formula	space group	system	theory	remark	result
FeB₄	P6₃/mmc, #194	(101̄0) surface, 9.9 Å film	PET-OMat-S (machine-learned potential)	-	surface energy 2.15 J/m2
Mg2Cd3Se3Te2	R3m	(11-20) surface, 6.6 Å film	TM	-	ionization energy 5.61 eV
KRb4AuO2Te	P4/mmm	-	DFT (PBEsol)	-	mean electron effective mass 0.87 m_e
K2LiP	Cmcm	-	MS1	-	volume 28.0 Å³/atom
Al₂Au	-	film, in (311) orientation,, about 13 Å thick, with Ga for the outermost Al	HISS+SOC	-	density of states within about 0.2 eV of the Fermi level 0.358 states/eV per atom
TaZr₄Hf₃N₈	R3̄m, #166	bismuth at the zirconium position (site 1 of 2), 1 in 8	DFT (PBEsol)	-	density of states within about 0.4 eV of the Fermi level 0.356 states/eV per atom
Y₂LaMg₅	I4/mmm, #139	(100) surface, 7.9 Å film	hybrid DFT (HSE06)	doubtful: it includes the strain energy of another functional's geometry	surface energy 0.96 J/m2
MgBa₂S₂I₂	I4/mmm, #139	(100) surface, 9.9 Å film	PET-MAD-S 1.6 (machine-learned potential)	-	surface energy 0.46 J/m2